crystal	space group	system	method	remark	result
Sc3Ru2Ga	P4/mmm	-2% biaxial strain in the (001) plane	DFT-LDA	-	theoretical VBM–CBM gap 0.00 eV
Cu₁₀AlIn	P-62m	-	DFT (PBEsol)	-	atomic volume 12.3 Å^3/atom
Rh₃Ni₂Cu	P3m1	-	PET-OMat-S (machine-learned potential)	-	ΔEf 0.08 eV atom⁻¹
In₃Ga₅As₈	R3m	R3m order with 12% unlike pairs	mBEEF	doubtful: the gap is so narrow that the bands may be crossed or inverted	theoretical minimum direct energy gap 0.103 eV
BaBiSe2F	P4/nmm	+0.5% uniaxial strain along [110]	DFT (r2SCAN)	doubtful: two programs disagree under PBEsol	hole conductivity effective mass (directional harmonic mean) 0.339 mₑ
MgV₃N	Pm-3m	on the lattice of MgTi3N	hybrid DFT (HSE06)	-	electronic DOS in a window of about ±0.2 eV centered on the Fermi energy 0.214 states/eV per atom; spin polarization near the Fermi level -11.60 %; largest single-site spin moment (m_max) 1.773 μB
Kr	Fm-3m	-	r²SCAN+D3(BJ)	-	VRH Poisson's ratio 0.249
MoIrNi	P2₁/m	-1% biaxial strain in the (001) plane	HSEsol	-	theoretical VBM–CBM gap 0.00 eV